Simulation summary

formula, symmetry, system, method, remark, result
UCs₂O₂Cl₄, #12, -, DFT-r2SCAN, doubtful: two programs disagree under PBEsol, distance from cesium to the closest atom in its first coordination shell 3.293 Å
RhNiCs₂S₄, #13, -, DFT-r2SCAN, -, distance from cesium to the closest atom in its first coordination shell 3.327 Å; largest Cs–ligand distance in the first coordination shell 3.743 Å
GaTl₂Cs₃O₆, #12, -, DFT-HSE06, -, distance from cesium to the closest atom in its first coordination shell 2.938 Å; largest Cs–ligand distance in the first coordination shell 3.435 Å
PtCsF₆, #166, -2% [11̄00] uniaxial strain, DFT-r2SCAN, "doubtful: the cells may differ in a second way, such as a distortion that only some of them made, so their differences needn't come from the stated change", distance from cesium to the closest atom in its first coordination shell 3.000 Å; largest Cs–ligand distance in the first coordination shell 3.243 Å